Calculations on AuSn<sub>2</sub> in #58 with rev-vdW-DF2 (remark: doubtful: it relaxed to a cell whose proportions differ from the given one's by over 8%) yield a lowest optical phonon frequency at Γ (imaginary shown as negative) of 48.68 cm⁻¹. Calculations on NiSi<sub>2</sub>P<sub>3</sub> in #44 with HSE06 yield a near-Fermi-level density of states (DOS, window half-width ≈ 0.2 eV) of 0.136 states/eV per atom. When unstrained ZrO2 (monoclinic, P21/c) is measured, the density is 5.82 g/cm³. Calculations on anatase-type zirconia (ε<sub>biax</sub> = +1.2% in the (110) plane) with r²SCAN yield a cell length a of 4.008 Å, a c lattice constant of 10.84 Å, a density ρ of 4.701 g/cm^3, an average distance from each atom to its closest neighbor of 2.076 Å, a min. O–1NN distance of 2.076 Å and a maximum first-shell bond length around oxygen of 2.168 Å. Calculations on Tl2MgSiS4 in I-42m with r2SCAN+D3(BJ)-ATM+SOC yield an enthalpy of formation of -0.93 eV atom⁻¹.